DFT results

hydroxylated monoclinic ZrO2(-111), with 4.5 bridging OH per nm², O atom (in C4H10O3P; bonded to P, and to Zr of the surface) of reacted BuPO3H2 (split into C4H10O3P (on Zr) and H (on O)), coverage 0.75 per nm² by r2SCAN ΔSCF on r2SCAN+rVV10 geometries (remark: not checked against measurements; other products may be lower) => core-level O 1s binding-energy shift (relative to O bonded to P in gaseous BuPO3H2) -0.72 eV, initial-state part of the O 1s shift (relative to O bonded to P in gaseous BuPO3H2) 0.94 eV, final-state (screening) part of the O 1s shift (relative to O bonded to P in gaseous BuPO3H2) -1.66 eV